compound & space group & theory & average volume per atom [A^3/atom] \\
\hline
BrCu₂I₅Te & No. 1 & r²SCAN+rVV10 & 33.8 \\